O vacancy binding two H atoms in amorphous In-Ga-Zn-O (In:Ga:Zn = 1:1:4)
functional: HSE06 (relaxed in HSE06)
remark: a learned potential made the glass; not checked against measurements; the RPA puts such levels lower in energy
standard deviation of the ε(+2/0) transition level across defect sites: 0.22 eV
site-to-site variation (standard deviation) of the +2/0 level, after any energetically favorable hop at each charge: 0.23 eV